Calculations on a two-dimensional crystal of MgSn$_3$O$_4$ (space group I4mm) (1-layer slab) with LDA (remark: doubtful) yield an ionisation energy of 5.55 eV.